First-principles data

According to SevenNet-l3i5 (machine-learned potential), Mg2Sn2GeO8 (C2) has a shear modulus (VRH average) of 51.18 GPa, a modulus of elasticity (Hill average) of 134.6 GPa, a maximum phonon frequency at Γ (simulation cell) of 653.1 cm⁻¹, a mixing energy relative to Mg2Ge3O8 and Mg2Sn3O8 in the C2/m structure of 12.90 meV per atom, a Voigt-Reuss-Hill Poisson ratio ν_VRH of 0.315 and a polycrystalline longitudinal sound velocity of 6.100 km/s. At the DFT (PBEsol) level, Hg3S5Se3Zn5 (P3m1, No. 156) shows a shear modulus (VRH average) of 22.17 GPa, a modulus of elasticity (Hill average) of 59.63 GPa, an elastic modulus C11 of 90.30 GPa, an elastic modulus C12 of 48.17 GPa, an elastic modulus C13 of 45.11 GPa and an elastic modulus C33 of 123.1 GPa. According to DFT (PBEsol), ordered Al0.5Ga0.5N (Pmn21, No. 31) has a shear modulus (VRH average) of 113.5 GPa, a modulus of elasticity (Hill average) of 285.4 GPa, a Voigt-Reuss-Hill Poisson ratio ν_VRH of 0.257, a calculated Vickers hardness (empirical relation) of 17.14 GPa and a polycrystalline longitudinal sound velocity of 8.554 km/s. According to PET-OMat-S (machine-learned potential), HgSe2Te2Zn3 (Pm, No. 6) has a shear modulus (VRH average) of 19.70 GPa, a modulus of elasticity (Hill average) of 51.54 GPa, a Voigt-Reuss-Hill Poisson ratio ν_VRH of 0.308, a polycrystalline longitudinal sound velocity of 3.456 km/s, a polycrystalline transverse sound velocity of 1.821 km/s and a θD from elastic constants of 198.9 K. According to PET-OMAD-S (machine-learned potential), Lu3MgN (Pm-3m, No. 221) has a shear modulus (VRH average) of 55.38 GPa, a modulus of elasticity (Hill average) of 137.2 GPa, an elastic modulus C11 of 153.1 GPa, an elastic modulus C12 of 54.82 GPa, an elastic modulus C44 of 59.97 GPa and a Voigt-Reuss-Hill Poisson ratio ν_VRH of 0.239. According to PET-OMat-S (machine-learned potential), Al2FeY (Cmcm, No. 63) has a shear modulus (VRH average) of 38.27 GPa, a modulus of elasticity (Hill average) of 99.53 GPa, a Voigt-Reuss-Hill Poisson ratio ν_VRH of 0.300, a polycrystalline longitudinal sound velocity of 5.384 km/s, a polycrystalline transverse sound velocity of 2.877 km/s and a θD from elastic constants of 366.2 K. According to SevenNet-0 (machine-learned potential), Al2As2InN (Cm, No. 8) (remark: doubtful: it relaxed to a cell whose proportions differ from the given one's by over 8%) has a shear modulus (VRH average) of 20.98 GPa, a modulus of elasticity (Hill average) of 57.22 GPa, a Voigt-Reuss-Hill Poisson ratio ν_VRH of 0.364, a calculated Vickers hardness (empirical relation) of 3.168 GPa, a polycrystalline longitudinal sound velocity of 4.557 km/s and a polycrystalline transverse sound velocity of 2.109 km/s. At the PET-OMAD-S (machine-learned potential) level, InZr3 (Pm-3n, No. 223) shows a shear modulus (VRH average) of 31.45 GPa, a modulus of elasticity (Hill average) of 84.92 GPa, an elastic modulus C11 of 172.0 GPa, an elastic modulus C12 of 55.65 GPa, an elastic modulus C44 of 20.29 GPa and a Voigt-Reuss-Hill Poisson ratio ν_VRH of 0.350. At the PET-MAD-S 1.6+D3(BJ) (machine-learned potential) level, GeKSb (P3m1, No. 156) shows a shear modulus (VRH average) of 17.14 GPa, a modulus of elasticity (Hill average) of 43.17 GPa, an elastic modulus C11 of 61.02 GPa, an elastic modulus C12 of 14.10 GPa, an elastic modulus C13 of 20.16 GPa and an elastic modulus C33 of 41.11 GPa. According to DFT (PBEsol), AlCs3H3Sb3Sc2 (R3, No. 146) has a shear modulus (VRH average) of 8.81 GPa, a modulus of elasticity (Hill average) of 23.36 GPa, an elastic modulus C11 of 44.32 GPa, an elastic modulus C12 of 25.75 GPa and an elastic modulus C13 of 13.73 GPa. According to MACE-MPA-0 (machine-learned potential), Mg2LaSc3Zr2O2 (Fmmm) has a shear modulus (VRH average) of 50.76 GPa, a modulus of elasticity (Hill average) of 130.1 GPa, a maximum phonon frequency at Γ (simulation cell) of 390.9 cm⁻¹, a Voigt-Reuss-Hill Poisson ratio ν_VRH of 0.282, a polycrystalline longitudinal sound velocity of 6.085 km/s and a polycrystalline transverse sound velocity of 3.353 km/s. At the PET-MAD-S 1.6 (machine-learned potential) level, CsLi2S4Ta (I-42m, No. 121) shows a shear modulus (VRH average) of 9.33 GPa, a modulus of elasticity (Hill average) of 24.99 GPa, an elastic modulus C11 of 41.76 GPa, an elastic modulus C12 of 28.29 GPa, an elastic modulus C13 of 15.02 GPa and an elastic modulus C33 of 36.93 GPa. According to PET-MAD-S 1.6 (machine-learned potential), GeP3SbSiZn2 (P1, No. 1) has a shear modulus (VRH average) of 43.87 GPa, a modulus of elasticity (Hill average) of 109.2 GPa, a Voigt-Reuss-Hill Poisson ratio ν_VRH of 0.245, a polycrystalline longitudinal sound velocity of 5.465 km/s, a polycrystalline transverse sound velocity of 3.177 km/s and a θD from elastic constants of 378.6 K. According to MACE-MPA-0 (machine-learned potential), Au2SnSb (R3m) has a shear modulus (VRH average) of 9.38 GPa, a modulus of elasticity (Hill average) of 26.87 GPa, an elastic modulus C11 of 73.50 GPa, an elastic modulus C12 of 59.76 GPa, an elastic modulus C13 of 63.94 GPa and an elastic modulus C33 of 82.11 GPa. According to PET-OMAD-S (machine-learned potential), Pb3Sn2Te6Zn (C2/m, No. 12) has a shear modulus (VRH average) of 20.36 GPa, a modulus of elasticity (Hill average) of 52.83 GPa, a Voigt-Reuss-Hill Poisson ratio ν_VRH of 0.297, a polycrystalline longitudinal sound velocity of 3.044 km/s, a polycrystalline transverse sound velocity of 1.635 km/s and a θD from elastic constants of 173.6 K. According to PET-OMat-S (machine-learned potential), Au2BiCa4P (P2/m, No. 10) has a shear modulus (VRH average) of 24.91 GPa, a modulus of elasticity (Hill average) of 63.31 GPa, a Voigt-Reuss-Hill Poisson ratio ν_VRH of 0.271, a polycrystalline longitudinal sound velocity of 3.494 km/s, a polycrystalline transverse sound velocity of 1.959 km/s and a θD from elastic constants of 220.8 K. At the PET-OMat-S (machine-learned potential) level, CoFe2Pd3 (P2/m, No. 10) shows a shear modulus (VRH average) of 71.59 GPa, a modulus of elasticity (Hill average) of 184.4 GPa, a Voigt-Reuss-Hill Poisson ratio ν_VRH of 0.288, a polycrystalline longitudinal sound velocity of 4.918 km/s, a polycrystalline transverse sound velocity of 2.685 km/s and a θD from elastic constants of 373.0 K. At the DFT (PBEsol) level, AgAl2CuO4 (P-6m2, No. 187) (superlattice with 1/1 periodicity) shows a shear modulus (VRH average) of 70.78 GPa, a modulus of elasticity (Hill average) of 187.3 GPa, a maximum phonon frequency at Γ (simulation cell) of 809.2 cm⁻¹ and a Voigt-Reuss-Hill Poisson ratio ν_VRH of 0.323. According to DFT (LDA), As2GaIn2Sb (I-4m2, No. 119) has a shear modulus (VRH average) of 27.92 GPa, a modulus of elasticity (Hill average) of 72.39 GPa, an elastic modulus C11 of 101.1 GPa, an elastic modulus C12 of 30.34 GPa, an elastic modulus C13 of 46.54 GPa and an elastic modulus C33 of 83.83 GPa. According to PET-OMat-S (machine-learned potential), Al4InP4Sb (R3m, No. 160) has a shear modulus (VRH average) of 35.68 GPa, a modulus of elasticity (Hill average) of 91.00 GPa, an elastic modulus C11 of 116.8 GPa, an elastic modulus C12 of 42.15 GPa, an elastic modulus C13 of 38.09 GPa and an elastic modulus C33 of 137.5 GPa. At the SevenNet-0 (machine-learned potential) level, Ag5Sc (F-43m, No. 216) shows a shear modulus (VRH average) of 20.94 GPa, a modulus of elasticity (Hill average) of 58.30 GPa, an elastic modulus C11 of 105.9 GPa, an elastic modulus C12 of 81.87 GPa, an elastic modulus C44 of 30.40 GPa and a Voigt-Reuss-Hill Poisson ratio ν_VRH of 0.392. According to MACE-MPA-0 (machine-learned potential), O8Pb2SiSn (P2/m, No. 10) has a shear modulus (VRH average) of 72.61 GPa, a modulus of elasticity (Hill average) of 189.9 GPa, a Voigt-Reuss-Hill Poisson ratio ν_VRH of 0.308, a polycrystalline longitudinal sound velocity of 5.832 km/s, a polycrystalline transverse sound velocity of 3.073 km/s and a θD from elastic constants of 441.9 K. At the PET-OMAD-S+D3(BJ) (machine-learned potential) level, Hf2SSe5Zr (Cm, No. 8) shows a shear modulus (VRH average) of 32.40 GPa, a modulus of elasticity (Hill average) of 77.95 GPa, a maximum phonon frequency at Γ (simulation cell) of 298.9 cm⁻¹, a mixing energy relative to Zr3SSe5 and Hf3SSe5 in the P31m structure of 0.668 meV per atom and a Voigt-Reuss-Hill Poisson ratio ν_VRH of 0.203. At the SevenNet-l3i5 (machine-learned potential) level, GaIrSr2 (R3m, No. 160) shows a shear modulus (VRH average) of 4.07 GPa, a modulus of elasticity (Hill average) of 11.12 GPa, an elastic modulus C11 of 61.88 GPa, an elastic modulus C12 of 44.22 GPa, an elastic modulus C13 of 1.31 GPa and an elastic modulus C33 of 3.37 GPa.